(0001) surface of β-Si₃N₄ with NH₂ and NH coverages of 6.0 and 6.0 nm⁻², N atom (in ClH7HfN3Si; bonded to 2 H and Hf; accepting an H bond from N) of the adsorbed product of the step Hf-N-H* + SiH2Cl2 → Hf-N-SiH2Cl* + HCl (earlier: HfCl4 binds at N-H and loses Cl as HCl, then NH3 replaces the grafted group's Cl with NH2, releasing HCl (three times)), coverage 0.67 per nm² by r2SCAN+rVV10 (remark: the product may have lower forms) -> bond length N-H 1.02 Å, bond length N-Hf 2.13 Å, hydrogen-bond length from H to its acceptor (accepted from N) 2.19 Å, height above the adsorbate-free surface's top heavy atom 1.2 Å